Simulation summary

C26H39Cl2DyN2O4 in C2 by r2SCAN+rVV10 -> mean Bader charge on nitrogen atoms -1.29 e, mean Bader charge on hydrogen atoms 0.03 e, mean Bader charge on dysprosium atoms 2.15 e, mean Bader charge on carbon atoms 0.21 e, mean Bader charge on oxygen atoms -1.13 e, mean Bader charge on chlorine atoms -0.76 e
La6BiS4 in Cmcm by r2SCAN+rVV10 -> mean Bader charge on lanthanum atoms 1.36 e, mean Bader charge on bismuth atoms -1.79 e, mean Bader charge on sulfur atoms -1.59 e